Simulation summary

Within r2SCAN, L12 Pt3Ag is found to have a lowest Γ-point phonon frequency excluding acoustic modes (imaginary reported as negative) of 120.9 cm^-1.
Within r2SCAN, SrZrI2 (space group P-3m1) (remark: doubtful: it includes the strain energy of another functional's geometry) is found to have a formation energy per atom of -0.73 eV atom⁻¹.